DFT results

Formula & System & Method & Remark & Result \\
\hline
clean Si(001)-(2×1) with rebonded SB steps & reaction Si2H6(g) → Si2H5* + H* (dissociative adsorption) at two neighbouring rebonded atoms at a step's foot (bare Si and bare Si), A = 4.73 nm² per surface cell & rev-vdW-DF2//r2SCAN+rVV10 & not checked against measurements; other bonds change too; the steps were kept buckled, though a level form with spins is lower in some methods & E_ads of the unreacted molecule (negative = bound) -0.68 eV \\
α-cristobalite SiO2(101) with 4.9 single silanols per nm² & etch step (*CH2)SiF2(CH3) + H2O(g) → *CH3 + SiF2(CH3)(OH)(g) (H2O breaking the last Si-C back bond), 1.63 nm² cell & rev-vdW-DF2//r2SCAN+rVV10 & not checked against measurements & adsorption energy ΔE_ads of the unreacted species (more negative = more strongly bound) -0.63 eV; relative energy of the separated products (separated reactants = 0) -0.65 eV; ΔE on going from isolated reactants to isolated products at the preferred site among those tested -0.71 eV; relative energy of the adsorbed product state (separated reactants = 0) -1.05 eV; desorption energy E_des of the volatile product 0.39 eV \\